| compound | space group | functional | result |
|---|---|---|---|
| La3BeInS7 | P6_3 | DFT-r2SCAN | average Bader volume of La 21.3 Å³; average Bader volume of Be 2.1 Å³; average Bader volume of In 14.0 Å³; average Bader volume of S 28.6 Å³ |
| ScHfRh | P4/nmm | DFT-r2SCAN | average Bader volume of Sc 14.1 Å³; average Bader volume of Hf 16.5 Å³; average Bader volume of Rh 25.0 Å³ |
| Sc5CSe4 | I4/mmm | DFT-r2SCAN | average Bader volume of Sc 11.2 Å³; average Bader volume of C 21.3 Å³; average Bader volume of Se 28.5 Å³ |
| Mg2HfIn4 | Cmmm | DFT-r2SCAN | average Bader volume of Mg 8.4 Å³; average Bader volume of Hf 20.0 Å³; average Bader volume of In 32.8 Å³ |
| RaLaMgRuO6 | I-4 | DFT-r2SCAN | average Bader volume of Ra 22.1 Å³; average Bader volume of La 18.6 Å³; average Bader volume of Mg 4.6 Å³; average Bader volume of Ru 9.7 Å³; average Bader volume of O 12.5 Å³ |
| Tl3Pb2CeTe6 | C2/m | r2SCAN+rVV10 | average Bader volume of Tl 30.4 Å³; average Bader volume of Pb 27.6 Å³; average Bader volume of Ce 21.7 Å³; average Bader volume of Te 41.3 Å³ |
| Ti5VRh4 | P4/mmm | DFT-r2SCAN | average Bader volume of Ti 10.2 Å³; average Bader volume of V 16.3 Å³; average Bader volume of Rh 20.2 Å³ |
| Zr3CoIn | C2/m | DFT-r2SCAN | average Bader volume of Zr 18.7 Å³; average Bader volume of Co 20.2 Å³; average Bader volume of In 25.8 Å³ |
| Mg5Pt4Ge | P4/mmm | DFT-r2SCAN | average Bader volume of Mg 5.3 Å³; average Bader volume of Pt 26.8 Å³; average Bader volume of Ge 26.9 Å³ |
| La4IrTe3 | Cmmm | r2SCAN+rVV10 | average Bader volume of La 23.8 Å³; average Bader volume of Ir 36.8 Å³; average Bader volume of Te 42.5 Å³ |
| Ta11Al4 | P2/m | DFT-r2SCAN | average Bader volume of Ta 18.4 Å³; average Bader volume of Al 14.3 Å³ |
| VRh6Ir2 | C2/m | DFT-r2SCAN | average Bader volume of V 8.8 Å³; average Bader volume of Rh 13.9 Å³; average Bader volume of Ir 15.7 Å³ |
| AgAu2Sn2 | Immm | DFT-r2SCAN | average Bader volume of Ag 20.2 Å³; average Bader volume of Au 25.1 Å³; average Bader volume of Sn 21.3 Å³ |
| Ni2CrTe3 | P2_1/m | r2SCAN+rVV10 | average Bader volume of Ni 13.0 Å³; average Bader volume of Cr 11.6 Å³; average Bader volume of Te 31.6 Å³ |
| Nb2IrGa | Pmmm | DFT-r2SCAN | average Bader volume of Nb 14.1 Å³; average Bader volume of Ir 20.3 Å³; average Bader volume of Ga 15.3 Å³ |
| Ca4Pt3Au | Pmm2 | DFT-r2SCAN | average Bader volume of Ca 13.9 Å³; average Bader volume of Pt 32.9 Å³; average Bader volume of Au 32.3 Å³ |
| ZrPd5Pt2 | Pbam | DFT-r2SCAN | average Bader volume of Zr 11.8 Å³; average Bader volume of Pd 15.3 Å³; average Bader volume of Pt 18.1 Å³ |
| Dy3AlC | Pm-3m | DFT-r2SCAN | average Bader volume of Dy 18.9 Å³; average Bader volume of Al 41.4 Å³; average Bader volume of C 17.5 Å³ |
| CuAg8 | P-31m | DFT-r2SCAN | average Bader volume of Cu 13.7 Å³; average Bader volume of Ag 17.1 Å³ |
| Al2Se3 | P2_1/c | r2SCAN+rVV10 | average Bader volume of Al 6.2 Å³; average Bader volume of Se 39.4 Å³ |
| HfAg3Zn12 | P4/mmm | DFT-r2SCAN | average Bader volume of Hf 15.0 Å³; average Bader volume of Ag 17.8 Å³; average Bader volume of Zn 14.5 Å³ |
| Pd2RhTe4 | C2/m | DFT-r2SCAN | average Bader volume of Pd 18.2 Å³; average Bader volume of Rh 17.4 Å³; average Bader volume of Te 26.7 Å³ |
| ZnNiVO(PO4)2 | Pnma | r2SCAN+U | average Bader volume of Zn 10.7 Å³; average Bader volume of Ni 8.7 Å³; average Bader volume of V 6.9 Å³; average Bader volume of P 2.8 Å³; average Bader volume of O 14.1 Å³ |
| BaLaPt | P-3m1 | r2SCAN+rVV10 | average Bader volume of Ba 52.8 Å³; average Bader volume of La 26.8 Å³; average Bader volume of Pt 44.6 Å³ |
| Fe2Rh4InAl | P4/mmm | DFT-r2SCAN | average Bader volume of Fe 10.6 Å³; average Bader volume of Rh 18.1 Å³; average Bader volume of In 14.2 Å³; average Bader volume of Al 5.5 Å³ |
| Y3ScPd4 | Pmmm | DFT-r2SCAN | average Bader volume of Y 15.3 Å³; average Bader volume of Sc 11.5 Å³; average Bader volume of Pd 26.7 Å³ |
| Tl3CeBi2Se6 | C2/m | r2SCAN+rVV10 | average Bader volume of Tl 30.8 Å³; average Bader volume of Ce 21.6 Å³; average Bader volume of Bi 24.0 Å³; average Bader volume of Se 33.0 Å³ |
| Fe3GaAl | R-3m | DFT-r2SCAN | average Bader volume of Fe 14.2 Å³; average Bader volume of Ga 16.1 Å³; average Bader volume of Al 9.6 Å³ |
| CuC6O4N8H4 | P-1 | r2SCAN+rVV10 | average Bader volume of Cu 9.4 Å³; average Bader volume of C 8.4 Å³; average Bader volume of O 15.2 Å³; average Bader volume of N 12.7 Å³; average Bader volume of H 5.2 Å³ |
| Ti3SbS8 | R-3m | r2SCAN+rVV10 | average Bader volume of Ti 8.9 Å³; average Bader volume of Sb 15.3 Å³; average Bader volume of S 26.3 Å³ |
| Rb2TlNiF6 | R-3 | r2SCAN+U | average Bader volume of Rb 25.2 Å³; average Bader volume of Tl 20.0 Å³; average Bader volume of Ni 8.9 Å³; average Bader volume of F 14.9 Å³ |
| Ba2CrN3 | P-1 | DFT-r2SCAN | average Bader volume of Ba 24.6 Å³; average Bader volume of Cr 8.4 Å³; average Bader volume of N 16.7 Å³ |